Calculated properties

| formula | space group | system | method | photon energy at which the absorption coefficient reaches 10 μm⁻¹ [eV] | reflectance at 589 nm [%] | RI at 589 nm | k (589 nm) | RI at 193 nm | k (193 nm) |
|---|---|---|---|---|---|---|---|---|---|
| BaAgPSe4 | #82 | cell parameters taken from BaAgPS4 | MGGAC | 2.681 | 19.46 | 2.575 | 0.094 | 2.048 | 1.285 |